1. ZnBeTe2 (Pmn21, #31), (010) face: DFT-r2SCAN surface energy σ 0.32 J/m2
2. NaCu5V2O12 (Pn-3): DFT-r2SCAN (remark: the magnetic order is undecided) net magnetization 0.10 μB/atom